First-principles data

We ran SevenNet-0 (machine-learned potential) on LaYAgAl (P4mm) and found that its energy of formation is -0.36 eV/atom.
When a (11-20) slab of Cd2STe (R3m, #160) (slab thickness = 8.7 Å) is calculated with r2SCAN meta-GGA, the electron affinity is 3.98 eV.
When Ti2Ta5 (I4/mmm, #139) is calculated with SevenNet-l3i5 (machine-learned potential) (remark: without LO-TO splitting), the top optical phonon is 189 cm-1.
We ran PET-OMat-S+D3(BJ) (machine-learned potential) on Cu2AgTaSSe3 (Cm, #8) and found that its bulk modulus is 35 GPa.
We ran r²SCAN+rVV10 on a (110) slab of Rh8Co (I4/mmm, #139) (slab thickness = 11.3 Å) (remark: not the ground state) and found that its work function is 5.01 eV.
We ran HISS on a (101) slab of Mn2FeB2 (P4/mbm, #127) (slab thickness = 6.4 Å) and found that its theoretical band gap is 0.00 eV.
When a (110) slab of PtAg (P4/nmm, #129) (slab thickness = 5.9 Å) is calculated with mBEEF, the density of states within about 0.2 eV of the Fermi level is 0.763 states/eV per atom.
We ran GGA-PBEsol on neutral B at an interstitial site (B(i)) in Ag5Pb2O6 (P-31m, #162) (supercell of 26 atoms) and found that its density of states within about 0.4 eV of the Fermi level is 0.089 states/eV per atom.